DFT results

H interstitial close to the Ge(111)/GeO₂ interface, d = 6.2 Å into Ge from interface 1, 2-fold Ge coordination for q = +1, 1-fold for q = -1 | HSE (remark: one site in one model; a metastable level; this method missed its lab check; includes rebonding) | vertical level above valence band of Ge (charge -1 to 0) -0.28 eV | relaxation energy after the vertical transition (charge -1 to 0) 0.41 eV | mass-weighted displacement ΔQ between the charge states (0/-1) 10.5 amu^½ Å